HfIrGe (space group Pnma), (100) surface, 9.7 Å film | GGA-PBEsol | vacuum work function 3.32 eV
hexagonal TiHfAsP (space group P63mc, no. 186), neutral titanium self-interstitial, 32-atom supercell | r²SCAN+rVV10 | near-Fermi-level density of states (DOS, window half-width ≈ 0.4 eV) 0.379 states/eV per atom
rocksalt ZnO, hafnium on the zinc site, 1 of 27 replaced | DD-RSH-CAM | theoretical occupied-unoccupied gap 0.000 eV
Zr2TiSe3Te3 (space group Cm), sheet, 1 layer | rVV10 | near-Fermi-level density of states (DOS, window half-width ≈ 0.2 eV) 0.299 states/eV per atom
monoclinic Pb2GeTe2Se (space group C2/c, no. 15) | PET-OMAD-S (machine-learned potential) | V/N 29.1 A^3/atom
tetragonal Be4NaAs3 (space group P4/mmm, no. 123), lithium on the sodium site, 1 of 8 replaced | DFT-LDA | theoretical occupied-unoccupied gap 0.105 eV
orthorhombic ZnPd3O6 (space group Cmmm, no. 65), neutral palladium vacancy defect (6-fold site), 40-atom supercell | r²SCAN50 | theoretical occupied-unoccupied gap 3.841 eV | total spin moment m_s of the cell 4 μ_B | maximum spin magnetic moment on a single atom 0.819 μ_B
InGa2AlO6 (space group R-3) | TM | theoretical energy band gap 2.81 eV
trigonal Pb6SSe2Te3 (space group P3m1, no. 156), iodine on the selenium site (site 2 of 2), 1 of 8 replaced | GGA-PBEsol (remark: doubtful) | ΔE_sub 0.14 eV
orthorhombic Nb2Ti2BaO6 (space group Cmmm, no. 65), nitrogen on the oxygen site (6-fold site), 1 of 18 replaced | WC (remark: doubtful: it includes the strain energy of another functional's geometry) | ΔE_sub 3.14 eV
trigonal SnGe2Te3 (space group P3m1, no. 156), neutral germanium vacancy defect (site 1 of 2), 24-atom supercell | r²SCAN+rVV10 | average outward relaxation of the first-neighbor shell around the defect 0.025 angstrom | largest displacement magnitude among host-lattice atoms 0.440 angstrom
tetragonal AgPt6Zr (space group P4/mmm, no. 123) | r²SCAN | lattice parameter a 3.994 angstrom | lattice parameter c 7.997 angstrom
monoclinic Pt4Co3W2 (space group C2/m, no. 12), (110)-oriented surface, 10.3 Å thick film | HSEsol | total magnetic moment per atom 0.54 μ_B/atom
tetragonal Ga2Ir3Fe (space group P4/mmm, no. 123), (101)-oriented surface, 8.5 Å thick film | optB88-vdW (remark: doubtful: it includes the strain energy of another functional's geometry) | specific surface energy 2.30 J/m2
MoO2, (110)-oriented film, thickness ~10 Å, S replacing the outermost O atoms | optB88-vdW | vacuum work function 5.12 eV
monoclinic MoTiSeTe3 (space group C2/m, no. 12), two-dimensional (2D) nanosheet, number of layers: 1 | rVV10 | near-Fermi-level density of states (DOS, window half-width ≈ 0.2 eV) 0.683 states/eV per atom
trigonal NiRu2Ba3O9 (space group P-3m1, no. 164), neutral nickel on the ruthenium site, 30-atom supercell | r²SCAN-L (remark: not the ground state) | theoretical occupied-unoccupied gap 0.000 eV
trigonal WHfSi2C4 (space group P3m1, no. 156), (11-20)-oriented surface, 8.0 Å thick film | GGA-PBEsol (remark: doubtful: the gap is so narrow that the bands may be crossed or inverted) | theoretical minimum direct band gap 0.348 eV
monoclinic Sn3GaPt2Ca2 (space group Cm, no. 8), (010)-oriented surface, 10.9 Å thick film | HSE | theoretical energy band gap 0.00 eV
PdF4, (100)-oriented film, thickness ~12 Å, Cl replacing the outermost F atoms | HISS (remark: doubtful: this k-mesh is coarse for a metal) | ionization potential (IP) 10.05 eV
rhombohedral LaCsSTe (space group R3m, no. 160) | HSE | theoretical energy band gap 2.33 eV
rhombohedral CdS (space group R3m, no. 160), (11-20)-oriented surface, 4.1 Å thick film | GAM (remark: doubtful: it includes the strain energy of another functional's geometry) | specific surface energy 0.31 J/m2
tetragonal RhTa4Zr4 (space group I4/mmm, no. 139) | GGA-PBEsol | V/N 18.7 A^3/atom
SnLiBr3, neutral lithium vacancy defect in a sheet, 20-atom supercell | r²SCAN | vertical height h between the lowest and highest atoms 8.272 angstrom | average outward relaxation of the first-neighbor shell around the defect 0.231 angstrom | largest displacement magnitude among host-lattice atoms 1.043 angstrom
orthorhombic InAg5Au6 (space group Immm, no. 71), (001)-oriented surface, 12.2 Å thick film | AM05 | vacuum work function 4.33 eV
rhombohedral NbTaCr2C4 (space group R-3m, no. 166), (11-20)-oriented surface, 6.1 Å thick film | HSE | total magnetic moment per atom 0.71 μ_B/atom
monoclinic Sn4Pd (space group C2/m, no. 12), platinum on the palladium site, 1 of 6 replaced | BEEF-vdW (remark: doubtful: it includes the strain energy of another functional's geometry) | ΔE_sub -0.20 eV
tetragonal Ru2MnMo2Ta (space group I4/mmm, no. 139) | HSE (remark: doubtful: it includes the strain energy of another functional's geometry) | enthalpy of mixing ΔH_mix from the P4/mmm end members Ta3MnRu2 and Mo3MnRu2 204.4 meV/atom
Cu2MoBr6 (space group R-3), sheet, 2 layers | r²SCAN+rVV10 | cleaving energy 0.30 J/m2
Bi2AsS2 (space group C2/m), (010) surface, 8.1 Å film | DFT-LDA | ionization potential (IP) 5.24 eV
trigonal Al3FeLa3Si2 (space group P31m, no. 157), arsenic on the silicon site, 1 of 6 replaced | WC (remark: doubtful: it includes the strain energy of another functional's geometry) | ΔE_sub -1.16 eV
tetragonal NiIr3 (space group P4/mmm, no. 123), platinum on the nickel site, 1 of 8 replaced | HSE12 | near-Fermi-level density of states (DOS, window half-width ≈ 0.4 eV) 0.598 states/eV per atom